DFT results

compound, space group, method, result
SnTiO4, No. 65, SevenNet-l3i5+D3(BJ) (machine-learned potential), E_f -2.38 eV per atom
BaCrSiO5, No. 15, DFT-r2SCAN, total magnetic moment per atom 0.25 Bohr magnetons per atom